Simulation summary

Within harmonic transition-state theory on optB88-vdW//rev-vdW-DF2, the bond-breaking step (CH3)2NNH2* → CH3N(CH2)NH2* + hydrogen adatom on rhodium (111) with a preadsorbed NH density of 7.9 nm⁻² (1.01 nm² cell) (remark: the same calculation in rev-vdW-DF2 missed its lab check on clean surfaces' barriers; the barrier may be too high, as the path starts above the reactants' lowest state; may be too fast, as any rise to the separated fragments isn't counted) is found to have a log₁₀ of the forward rate constant k_f (s⁻¹) at 200 °C of -1.4, a log₁₀ of the forward rate constant k_f (s⁻¹) at 300 °C of 1.0, a log₁₀ of the forward rate constant k_f (s⁻¹) at 400 °C of 2.7 and a log10 of the reactive sticking probability at 300 °C, assuming no blocking by the layer of -9.4.
Within harmonic transition-state theory on r²SCAN+rVV10//rev-vdW-DF2, the elementary step MoF5* → MoF4* + F* on Si-covered Mo(110) with 10.7 preadsorbed Si atoms per nm² (1.12 nm² cell) (remark: the same calculation in rev-vdW-DF2 missed its lab check on clean surfaces' barriers; a ligand has nearly left the adsorbed molecule; may be too fast, as any rise to the separated fragments isn't counted) is found to have a log₁₀ of the forward rate constant k_f (s⁻¹) at 200 °C of 11.6, a log₁₀ of the forward rate constant k_f (s⁻¹) at 300 °C of 11.7 and a log₁₀ of the forward rate constant k_f (s⁻¹) at 400 °C of 11.8.
Within harmonic transition-state theory on r²SCAN+rVV10//rev-vdW-DF2, SiH3N(CH3)2(ads) → N(CH3)2(ads) + SiH3(ads) on CoSi2(111) (Si termination, Cl precoverage 9.0 nm⁻²) (1.12 nm² cell) (remark: the same calculation in rev-vdW-DF2 missed its lab check on clean surfaces' barriers; the surface itself rearranges; the layer rearranges into a higher form than its reference, and a lower one may exist; may include a further rebuilding of the surface; a lower path may have been missed; no saddle, and the path may rise further; may be too fast, as any rise to the separated fragments isn't counted) is found to have a log₁₀ of the forward rate constant k_f (s⁻¹) at 200 °C of -17.4, a log₁₀ of the forward rate constant k_f (s⁻¹) at 300 °C of -12.0, a log₁₀ of the forward rate constant k_f (s⁻¹) at 400 °C of -8.3 and a log10 of the reactive sticking probability at 300 °C, assuming no blocking by the layer of -24.8.
the surface step CCHCH2CHCCHCH2CO* + O* → CCHCH2CHCCHCHCO* + OH* on the (111) face of platinum was studied in harmonic transition-state theory on rev-vdW-DF2 (remark: this method missed its lab check on barriers), where its log10 k_fwd (s⁻¹ per site, unit coverages) at 200 °C equals 1.5, its log10 k_fwd (s⁻¹ per site, unit coverages) at 300 °C equals 3.6, its log10 k_fwd (s⁻¹ per site, unit coverages) at 400 °C equals 5.0 and its log10 of the reverse rate constant in s⁻¹ at 300 °C, per site at unit coverages equals 1.9.
Within harmonic transition-state theory on RPBE//rev-vdW-DF2, Ir(CH2CHCH2)3(a) → Ir(CH2CHCH2)2(a) + CH2CHCH2(a) on Ir(111) precovered with 5.6 × 10¹⁴ NH/cm² (1.61 nm² cell) (remark: the layer has a lower arrangement that the search missed; the search may have missed a lower arrangement of the layer; no saddle, and the path may rise further; may be too fast, as any rise to the separated fragments isn't counted; the reactant is unbound in this method, so this means little) is found to have a log₁₀ of the forward rate constant k_f (s⁻¹) at 200 °C of -1.2, a log₁₀ of the forward rate constant k_f (s⁻¹) at 300 °C of 1.1 and a log₁₀ of the forward rate constant k_f (s⁻¹) at 400 °C of 2.7.
Within harmonic transition-state theory on rev-vdW-DF2, the reaction Co(iPr-dad)2* → Co(CH3CH(CH3)NCHCNCH(CH3)CH3)(iPr-dad)* + H* on Co/Si-terminated CoSi(100) precovered with 5.1 Cl per nm² (1.56 nm² cell, iPr-dad: 1,4-diisopropyl-1,4-diazabutadiene) (remark: this method missed its lab check on clean surfaces' barriers; the barrier may be far too high, as the path may not begin at the reactant's lowest pose; may be too fast, as any rise to the separated fragments isn't counted) is found to have a log₁₀ of the forward rate constant k_f (s⁻¹) at 200 °C of 5.9, a log₁₀ of the forward rate constant k_f (s⁻¹) at 300 °C of 7.0 and a log₁₀ of the forward rate constant k_f (s⁻¹) at 400 °C of 7.9.
Within harmonic transition-state theory on RPBE//rev-vdW-DF2, the reaction AlH3(N(CH3)3)* → AlH2(N(CH3)3)* + H* on Al/Ir-terminated IrAl(110) precovered with 15.6 Ir per nm² (1.02 nm² cell) (remark: a bond is so stretched that an adsorbate may be little more than its pieces; an adsorbed state may be short-lived; it may split as it lands; may be too fast, as any rise to the separated fragments isn't counted) is found to have a log₁₀ of the forward rate constant k_f (s⁻¹) at 200 °C of 12.6, a log₁₀ of the forward rate constant k_f (s⁻¹) at 300 °C of 12.6 and a log₁₀ of the forward rate constant k_f (s⁻¹) at 400 °C of 12.7.
Within harmonic transition-state theory on rev-vdW-DF2, the reaction cyclo[CH(SiCl)CHCHCHCH]* → cyclo[CH(Si)CHCHCHCH]* + Cl* on Si-terminated Mo5Si3(110) (remark: this method missed its lab check on barriers) is found to have a log₁₀ of the forward rate constant k_f (s⁻¹) at 200 °C of 4.0, a log₁₀ of the forward rate constant k_f (s⁻¹) at 300 °C of 5.5, a log₁₀ of the forward rate constant k_f (s⁻¹) at 400 °C of 6.5 and a log10 of the reverse rate constant in s⁻¹ at 300 °C, per site at unit coverages of 3.2.
Within harmonic transition-state theory on r²SCAN+rVV10//rev-vdW-DF2, CH3NC(CH3)NCH2(ads) → CH3NC(CH3)N(ads) + CH2(ads) on NiSi(010) (Ni–Si termination, axis order b < a < c) (remark: the same calculation in rev-vdW-DF2 missed its lab check on barriers) is found to have a log₁₀ of the forward rate constant k_f (s⁻¹) at 200 °C of -0.3, a log₁₀ of the forward rate constant k_f (s⁻¹) at 300 °C of 2.2, a log₁₀ of the forward rate constant k_f (s⁻¹) at 400 °C of 4.0, a log10 of the reverse rate constant in s⁻¹ at 300 °C, per site at unit coverages of -0.8 and a log10 of the fraction of gas-phase collisions with the surface that lead to reaction at 300 °C of 0.0.
Ni(CH2CHCH2)_ads → Ni_ads + CH2CHCH2_ads on nickel (111) was studied in harmonic transition-state theory on rev-vdW-DF2 (remark: this method missed its lab check on barriers), where its log₁₀ of the forward rate constant k_f (s⁻¹) at 200 °C equals 7.8, its log₁₀ of the forward rate constant k_f (s⁻¹) at 300 °C equals 8.5, its log₁₀ of the forward rate constant k_f (s⁻¹) at 400 °C equals 9.0 and its log10 of the reverse rate constant in s⁻¹ at 300 °C, per site at unit coverages equals 9.8.
Within harmonic transition-state theory on RPBE//rev-vdW-DF2, the reaction Ru(PhEt)(chd)* → Ru(cyclo[CH2CHCHCHCHCH])(PhEt)* + H* on Ru(10-15) precovered with 5.9 CO per nm² (1.69 nm² cell, PhEt: ethylbenzene, chd: 1,3-cyclohexadiene) (remark: a bond is so stretched that an adsorbate may be little more than its pieces; an adsorbate's ring lies on the surface, and has nearly left its metal; may be too fast, as any rise to the separated fragments isn't counted; the reactant is unbound in this method, so this means little) is found to have a log₁₀ of the forward rate constant k_f (s⁻¹) at 200 °C of 6.5, a log₁₀ of the forward rate constant k_f (s⁻¹) at 300 °C of 7.5 and a log₁₀ of the forward rate constant k_f (s⁻¹) at 400 °C of 8.3.
Within harmonic transition-state theory on RPBE//rev-vdW-DF2, the reaction Si2H6* → 2 SiH3* on Si-terminated C54-TiSi2(111) precovered with 5.9 I per nm² (1.36 nm² cell) (remark: the layer has a lower arrangement that the search missed; the saddle has no imaginary mode on a rigid slab; the surface itself rearranges; the layer rearranges into a higher form than its reference, and a lower one may exist; the reactant is unbound in this method, so this means little) is found to have a log₁₀ of the forward rate constant k_f (s⁻¹) at 200 °C of -11.4, a log₁₀ of the forward rate constant k_f (s⁻¹) at 300 °C of -7.8 and a log₁₀ of the forward rate constant k_f (s⁻¹) at 400 °C of -5.2.